First-principles data

* Ge3AsP2 (C2/m, No. 12), isolated sheet, 1L: LDA calculated Eg (direct) 1.787 eV
* MgGeSbAs (I212121): mBEEF average electron effective mass 0.09 m0
* SnPbSTe (P21/m, No. 11), (010) surface, t_film = 4.3 Å: HSE06 mean NN distance 2.726 Å, distance between the top and bottom atomic planes of the slab 2.066 Å, shortest interatomic distance 2.598 Å
* In2Sc3Te6 (C2/m, No. 12), (110) surface, t_film = 5.9 Å: r²SCAN density of states within about 0.2 eV of the Fermi energy 0.431 states/eV per atom
* Pt9TiSc2 (P4/mmm, No. 123), neutral vacant Pt site (site 3 of 4), relative to the pure elements, supercell of 24 atoms: LAK (remark: doubtful: it includes the strain energy of another functional's geometry) ΔEf 1.72 eV
* rock-salt TaC (Fm-3m), Na substituting for Ta, 1 in 27: HSE06 density of states within about 0.4 eV of the Fermi energy 0.225 states/eV per atom
* SnZrHf (Pnma, No. 62), neutral antisite Hf on the Sn sublattice, 24 atoms/cell: r2SCAN+SOC density of states within about 0.4 eV of the Fermi energy 0.769 states/eV per atom
* AlGa2Ru3 (Cmmm, No. 65), (010) surface, t_film = 12.7 Å: LDA density of states within about 0.2 eV of the Fermi energy 1.017 states/eV per atom
* trimanganese silicide (Mn3Si) (Pmmn, No. 59), (100) surface, t_film = 6.1 Å: PET-OMat-S (machine-learned potential) surface formation energy 1.84 J m⁻²
* Nb3Se4 (P63/m, No. 176): HSE06 (remark: doubtful: it includes the strain energy of another functional's geometry) enthalpy of formation -1.06 eV atom⁻¹
* Fe2Ir (C2/m), (100) surface, 16.7 Å film: r²SCAN net magnetic moment μ 2.25 μB/atom
* molybdenum (Mo), thin (001)-oriented layer, t ≈ 8 Å, outermost Mo atoms replaced with W: HSE06 calculated band gap Eg 0.00 eV